Calculated properties

| compound | space group | system | method | remark | result |
|---|---|---|---|---|---|
| hexagonal MoC (molybdenum monocarbide) | P-6m2 | beryllium diffusing by the vacancy mechanism, replacing molybdenum, with a molybdenum-site vacancy as its partner | r2SCAN meta-GGA | - | Q$_{Bader}$(Be), lowest-energy state 1.68 e; magnetic moment of the beryllium atom in the minimum-energy configuration 0 μ_B; relaxation volume Ω$_{rel}$ of the lowest-energy state -2.1 Å^3; shortest Be–C interatomic distance in the most stable configuration 1.81 Å |
| substitutionally Ta-doped Zn$_{2}$SnO$_{4}$ (P$_{4122}$) (12.5% of Zn sites, 3.1×10²¹ cm⁻³) | - | neutral dopant in a periodic supercell, site coordinated by 6 O, undoped r2SCAN lattice parameters, site symmetry 1, without SOC | LAK on r²SCAN geometries | not checked against measurements; its carriers are neither clearly free nor bound | band-center energy of the second-lowest Ta d level in the majority-spin conduction band, referenced to the VBM 5.30 eV; lower band edge of the next-to-lowest majority-spin Ta d level inside the conduction band, above E$_{V}$ 4.70 eV; upper edge of the second-lowest majority-spin tantalum d level in the conduction band above the valence-band maximum 5.86 eV; occupation of the second-lowest resonant Ta d level in the conduction band, spin-majority channel 0.0 %; second-lowest majority-spin Ta d conduction-band level weight on Ta 52 % |
| H$_{3}$PO$_{4}$ attack on a Si(OSiH$_{3}$)F$_{2}$-OSiH$_{3}$ cluster representing SiO$_{2}$ with Si–O bond rupture in aqueous medium | - | with 2 extra explicit water molecules and 1 M etchant, via an associative route | r²SCAN-D4/SMD//B3LYP-D4 | this method missed its lab check | Gibbs energy change ΔG for forming the prereaction complex from the separated reactants at 25 °C 26.1 kJ/mol; G(first intermediate, adduct) − G(separated reactants) at 25 °C 23.3 kJ/mol; relative Gibbs energy of the adduct INT2 (25 °C, separated reactants as zero) 48.5 kJ/mol; Gibbs free energy change from the isolated reactants to transition state 3 (silicon–oxygen bond scission) at 25 °C 60.8 kJ/mol; product-complex free energy at 25 °C, referenced to the free reactants 25.9 kJ/mol |
| reaction CH$_{2}$NH* → CH$_{2}$* + NH* on Al/Cu-terminated η2-CuAl(001) (axes b < c < a) | - | - | RPBE//rev-vdW-DF2 | - | forward activation barrier from the adsorbed reactant 1.66 eV; transition-state energy relative to the gas-phase reactant 0.16 eV |
| amorphous InGaZnO$_{4}$ with a surface OH density of 6.9 nm⁻² | - | band of the antisymmetric deformation of SiH3 bonded to O (one mode per cell) at the reacting site before the step O-H* + O-SiH3* → (O)2SiH2* + H2 (earlier: SiH3(NiPr2) binds at O-H and loses NiPr2 as HNiPr2), simulation cell of 1.2 nm² | rev-vdW-DF2 | such values missed their lab check in r2SCAN+rVV10; one small patch, and a learned potential made the glass | band position (harmonic approximation) 910 1/cm |
| aminated monoclinic HfO$_{2}$(001) with 3.8 × 10¹⁴ cm⁻² bridging NH$_{2}$ and 3.8 × 10¹⁴ cm⁻² bridging OH | - | C atom (bonded to 3 H and N; one of 8 alike) of intact adsorbed Hf(NMe2)4, θ = 0.95 nm⁻² | r²SCAN on r²SCAN+rVV10 geometries | the surface is metastable, as it has a lower form; at best metastable, as a reacted form is lower | ground-state Bader charge of C 0.35 e; Bader charge of C with the core hole (hole charge included) -0.77 e; change in adsorbate Bader electron population from the ground state to the core-hole state (overestimates electron transfer) 0.13; spread of the C 1s initial-state shifts across like atoms (highest minus lowest) 0.57 eV |
| cubic ordered Mg$_{0.125}$Zn$_{0.875}$Se | F-43m | nickel substitutional on magnesium (Ni$_\text{Mg}$), atomically ordered alloy | r2SCAN meta-GGA | - | Bader charge of the Ni atom in charge state +1 0.71 e; Bader charge of the Ni atom in charge state 0 0.72 e; Bader charge of the Ni atom in charge state -1 0.45 e |
| amorphous SiO$_{2}$ with a surface OH density of 4.1 nm⁻² | - | band of the Si-O stretch of OH bonded to Si (mixed with the motion of the slab's own bonds; the lower in wavenumber of 2 such; 4 modes per cell) at the reacting site before the step O-H* + SiMe2(NMe2)2 → O-SiMe(NMe2)2* + CH4, simulation cell of 1.5 nm² | r²SCAN+rVV10 | such values missed their lab check in r2SCAN+rVV10; one small patch, and a learned potential made the glass | intensity-weighted band centre (harmonic) 964 1/cm; ω$_{harm}$ (D in place of H) 918 1/cm |
| bare AlN(10-10) | - | band of the antisymmetric N-C stretch of CH3 bonded to N (the highest in wavenumber of 3 such; one mode per cell) at the reacting site after the step Hf(NMe2)4 → Hf(NMe2)3* + NMe2*, simulation cell of 0.9 nm² | DFT (PBEsol) | not checked against measurements; the product may have lower forms | IR intensity per cell from the dynamic dipole normal to the surface 3.2 km/mol |
| 4H-silicon carbide | - | boron substitutional on carbon neighboring a magnesium substitutional on silicon (B$_\text{C}$–Mg$_\text{Si}$), on the quasi-cubic site of C and the quasi-cubic site of Si, net spin 1 μB at charge -2 and 0 μB at charge -3 | HISS | the pair isn't bound at some charges; such values missed their lab check | free-to-bound emission linewidth at 0 K (hole capture in charge state -3) 0.43 eV |
| rutile tin dioxide | P4$_{2}$/mnm | bismuth substitutional on tin (Bi$_\text{Sn}$), charge 0, spin 1/2, about D2h symmetry, nucleus: Sn with 6 O at 2.06 to 2.07 Å, 4.75 Å from the atom with the most spin, mean of 4 alike | HSE06 hybrid DFT | the isotropic part lacks core polarization | isotropic ¹¹⁹Sn hyperfine coupling constant A$_{iso}$ -35.9 MHz; ¹¹⁹Sn dipolar hyperfine coupling T (A∥ = a$_{iso}$ + 2T) -0.18 MHz |
| Ge(110), with one H on each top Ge atom, after adsorbing 1.5 O per nm² | - | reaction 1/2 O2(g) → O(surface), 1.36 nm² cell | RPBE//r²SCAN+rVV10 | r2SCAN+rVV10 missed its lab check on metals | integral reaction energy at this coverage, averaged from zero coverage -2.34 eV; ΔE$_{r}$ averaged over the coverage interval starting at 0.7 nm⁻² and ending at this coverage -2.41 eV |